First-principles data

Compound; Symmetry; Case; Method; Remark; Result
amorphous In-Ga-Zn oxide (In:Ga:Zn = 2:1:3); -; "Ga atom (bonded to 5 O; 3.47 Å from the defect) at interstitial H (charge +1; as a hydroxyl; nearest metals Zn at 2.3 Å, Zn at 2.5 Å, Zn at 2.5 Å, Zn at 2.6 Å and Ga at 2.8 Å)"; LAK on r2SCAN geometries; "such values missed their lab check; a learned potential made the glass"; ⁷¹Ga C_Q 19.1 MHz
an O vacancy near the interface of SiO2 on the polar faces of 4H-SiC (model 3); -; 5.3 Å into the amorphous SiO2 from interface 1, the Si face, (0001), of 4H-SiC against SiO2, at a site bonded to 2 Si; HSE06 hybrid DFT; "one site in one model; a metastable level; not converged with the cell's size; this method missed its lab check; includes rebonding"; configuration-coordinate difference ΔQ between the +2 and +1 charge states 10.6 amu^½ Å
wurtzite zinc oxide; P63mc; H-N pair (H_i–N_O), overall spin moment 1 μB when the defect charge is +3, 0 μB when it is +2; r2SCAN meta-GGA; "one charge is never the lowest (negative U); the pair isn't bound at some charges; one charge would lose its carrier to a band; such barriers missed their lab check, and real ones can be far lower"; hole capture barrier Eb (classical, CCD, initial charge state q = +2) 0.57 eV
conversion of adsorbed Hf(NH3)Cl to adsorbed Hf(HCl)(NH2) on the Hf/N-terminated HfN(100) surface; -; -; harmonic transition-state theory on rev-vdW-DF2; "this method missed its lab check on barriers; the path's real top is probably higher; probably too high; only an estimate, as no saddle converged; a reactant or product has no intact minimum"; "lg(k_fwd/s⁻¹) at 200 °C -3.5; lg(k_fwd/s⁻¹) at 300 °C -0.6; lg(k_fwd/s⁻¹) at 400 °C 1.4"